Computed values

compound; symmetry; system; method; work function [eV]
SrCu2Si; R-3m; (10-14) surface plane; r2SCAN; 3.19